formula & space group & method & result \\
\hline
AgF2 & Cmce & r2SCAN & largest altermagnetic band splitting 0.17 eV; avg. altermagnetic splitting ΔE$_{avg}$ 0.040 eV; energy by which the lowest altermagnetic ordering is favored over its best non-AM competitor 0.6 meV per magnetic atom \\
FeNi$_2$OF$_5$ & I4$_1$md, tetragonal & r2SCAN+U & largest altermagnetic band splitting 0.45 eV; avg. altermagnetic splitting ΔE$_{avg}$ 0.101 eV; energy by which the lowest altermagnetic ordering is favored over its best non-AM competitor 0.3 meV per magnetic atom \\
FeCoF$_6$ & Imma, orthorhombic & r2SCAN+U & largest altermagnetic band splitting 0.28 eV; avg. altermagnetic splitting ΔE$_{avg}$ 0.050 eV; energy by which the lowest altermagnetic ordering is favored over its best non-AM competitor 1.6 meV per magnetic atom \\
Li2Fe2OSe3 & C2 & r2SCAN & largest altermagnetic band splitting 0.38 eV; avg. altermagnetic splitting ΔE$_{avg}$ 0.101 eV; energy by which the lowest altermagnetic ordering is favored over its best non-AM competitor 80.7 meV per magnetic atom \\
KCu2ClF5 & Cc & r2SCAN+rVV10 & largest altermagnetic band splitting 0.25 eV; avg. altermagnetic splitting ΔE$_{avg}$ 0.086 eV; energy by which the lowest altermagnetic ordering is favored over its best non-AM competitor 2.9 meV per magnetic atom \\
CrFeO$_3$ & R3c, rhombohedral & r2SCAN+U & largest altermagnetic band splitting 0.13 eV; energy by which the lowest altermagnetic ordering is favored over its best non-AM competitor 38.3 meV per magnetic atom \\
ZrCu$_3$Ba$_4$O$_9$ & Pm-3n, cubic & r2SCAN & largest altermagnetic band splitting 0.33 eV; avg. altermagnetic splitting ΔE$_{avg}$ 0.045 eV; energy by which the lowest altermagnetic ordering is favored over its best non-AM competitor 69.7 meV per magnetic atom \\
ReNbO$_4$ & I4$_1$md, tetragonal & r2SCAN & largest altermagnetic band splitting 0.74 eV; avg. altermagnetic splitting ΔE$_{avg}$ 0.220 eV; energy by which the lowest altermagnetic ordering is favored over its best non-AM competitor 20.6 meV per magnetic atom \\
MnNiF$_4$ & I4$_1$md, tetragonal & r2SCAN & largest altermagnetic band splitting 0.13 eV; avg. altermagnetic splitting ΔE$_{avg}$ 0.038 eV; energy by which the lowest altermagnetic ordering is favored over its best non-AM competitor 12.4 meV per magnetic atom \\
NiFeO$_5$As & Pnma, orthorhombic & r2SCAN+U & largest altermagnetic band splitting 0.18 eV; avg. altermagnetic splitting ΔE$_{avg}$ 0.019 eV; energy by which the lowest altermagnetic ordering is favored over its best non-AM competitor 8.5 meV per magnetic atom \\
CrCsCl$_3$ & Cc, monoclinic & r2SCAN+U+rVV10 & largest altermagnetic band splitting 0.09 eV; avg. altermagnetic splitting ΔE$_{avg}$ 0.031 eV; energy by which the lowest altermagnetic ordering is favored over its best non-AM competitor 15.6 meV per magnetic atom \\
Sr3Ca3Mn4O14 & Cm & r2SCAN & largest altermagnetic band splitting 0.08 eV; avg. altermagnetic splitting ΔE$_{avg}$ 0.008 eV; energy by which the lowest altermagnetic ordering is favored over its best non-AM competitor 0.0 meV per magnetic atom \\
Ge$_2$V$_3$O$_{10}$ & P4$_2$/mnm, tetragonal & r2SCAN+U & largest altermagnetic band splitting 0.12 eV; avg. altermagnetic splitting ΔE$_{avg}$ 0.019 eV; energy by which the lowest altermagnetic ordering is favored over its best non-AM competitor 1.3 meV per magnetic atom \\
Sr2Co2O5 & Pmc21 & r2SCAN+U & largest altermagnetic band splitting 0.15 eV; avg. altermagnetic splitting ΔE$_{avg}$ 0.017 eV; energy by which the lowest altermagnetic ordering is favored over its best non-AM competitor 21.3 meV per magnetic atom \\
FeF$_3$ & C222$_1$, orthorhombic & r2SCAN+U & largest altermagnetic band splitting 0.13 eV; avg. altermagnetic splitting ΔE$_{avg}$ 0.024 eV; energy by which the lowest altermagnetic ordering is favored over its best non-AM competitor 1.0 meV per magnetic atom \\
NaV2F5 & I4mm & r2SCAN+U & largest altermagnetic band splitting 0.62 eV; avg. altermagnetic splitting ΔE$_{avg}$ 0.153 eV; energy by which the lowest altermagnetic ordering is favored over its best non-AM competitor 0.0 meV per magnetic atom \\
MoSmO$_3$ & Pnma, orthorhombic & r2SCAN+U & largest altermagnetic band splitting 0.17 eV; avg. altermagnetic splitting ΔE$_{avg}$ 0.018 eV; energy by which the lowest altermagnetic ordering is favored over its best non-AM competitor 6.5 meV per magnetic atom \\
alpha-Fe$_2$O$_3$ & - & r2SCAN+rVV10 & largest altermagnetic band splitting 0.43 eV; avg. altermagnetic splitting ΔE$_{avg}$ 0.075 eV; energy by which the lowest altermagnetic ordering is favored over its best non-AM competitor 146.5 meV per magnetic atom \\
NiMn2Cl6 & Pnnm & r2SCAN+U+rVV10 & largest altermagnetic band splitting 0.30 eV; avg. altermagnetic splitting ΔE$_{avg}$ 0.067 eV; energy by which the lowest altermagnetic ordering is favored over its best non-AM competitor 8.5 meV per magnetic atom \\
Li3Mn2GeAs & P4mm & r2SCAN & largest altermagnetic band splitting 0.83 eV; avg. altermagnetic splitting ΔE$_{avg}$ 0.169 eV; energy by which the lowest altermagnetic ordering is favored over its best non-AM competitor 2.1 meV per magnetic atom \\
Fe$_2$O$_5$P & I4$_1$md, tetragonal & r2SCAN+U & largest altermagnetic band splitting 0.56 eV; avg. altermagnetic splitting ΔE$_{avg}$ 0.204 eV; energy by which the lowest altermagnetic ordering is favored over its best non-AM competitor 25.7 meV per magnetic atom \\
CrNaH$_4$ & P2$_1$, monoclinic & r2SCAN & largest altermagnetic band splitting 0.29 eV; avg. altermagnetic splitting ΔE$_{avg}$ 0.043 eV; energy by which the lowest altermagnetic ordering is favored over its best non-AM competitor 0.7 meV per magnetic atom \\
ReLi$_2$O$_3$ & R-3c, rhombohedral & r2SCAN+rVV10 & largest altermagnetic band splitting 0.23 eV; avg. altermagnetic splitting ΔE$_{avg}$ 0.038 eV; energy by which the lowest altermagnetic ordering is favored over its best non-AM competitor 84.5 meV per magnetic atom \\
β-FeNaO$_2$ & - & r2SCAN+rVV10 & largest altermagnetic band splitting 0.16 eV; avg. altermagnetic splitting ΔE$_{avg}$ 0.020 eV; energy by which the lowest altermagnetic ordering is favored over its best non-AM competitor 89.4 meV per magnetic atom \\
ErCrO3 & Pnma & r2SCAN+U & largest altermagnetic band splitting 0.12 eV; avg. altermagnetic splitting ΔE$_{avg}$ 0.021 eV; energy by which the lowest altermagnetic ordering is favored over its best non-AM competitor 2.2 meV per magnetic atom \\
Cs2 Mn2 S4 Zn1 & P4$_{2}$/nnm & r2SCAN+rVV10 & largest altermagnetic band splitting 0.35 eV; avg. altermagnetic splitting ΔE$_{avg}$ 0.067 eV; energy by which the lowest altermagnetic ordering is favored over its best non-AM competitor 0.1 meV per magnetic atom \\
Cu$_2$BiNaO$_4$ & Imm2, orthorhombic & r2SCAN & largest altermagnetic band splitting 0.15 eV; avg. altermagnetic splitting ΔE$_{avg}$ 0.022 eV; energy by which the lowest altermagnetic ordering is favored over its best non-AM competitor 7.8 meV per magnetic atom \\
MnCuAgTe$_2$ & Cc, monoclinic & r2SCAN & largest altermagnetic band splitting 0.39 eV; avg. altermagnetic splitting ΔE$_{avg}$ 0.066 eV; energy by which the lowest altermagnetic ordering is favored over its best non-AM competitor 19.9 meV per magnetic atom \\
VOF2 & Pna21 & r2SCAN+U & largest altermagnetic band splitting 0.01 eV; avg. altermagnetic splitting ΔE$_{avg}$ 0.003 eV; energy by which the lowest altermagnetic ordering is favored over its best non-AM competitor 0.1 meV per magnetic atom \\
TlCrF4 & C2/c & r2SCAN+U & largest altermagnetic band splitting 0.23 eV; avg. altermagnetic splitting ΔE$_{avg}$ 0.039 eV; energy by which the lowest altermagnetic ordering is favored over its best non-AM competitor 0.0 meV per magnetic atom \\
AgMn$_2$LiSb$_2$ & P4$_2$22, tetragonal & r2SCAN & largest altermagnetic band splitting 0.36 eV; avg. altermagnetic splitting ΔE$_{avg}$ 0.090 eV; energy by which the lowest altermagnetic ordering is favored over its best non-AM competitor 7.5 meV per magnetic atom \\
Mn$_2$MgCl$_6$ & Pnnm, orthorhombic & r2SCAN+U+rVV10 & largest altermagnetic band splitting 0.34 eV; avg. altermagnetic splitting ΔE$_{avg}$ 0.067 eV; energy by which the lowest altermagnetic ordering is favored over its best non-AM competitor 0.7 meV per magnetic atom \\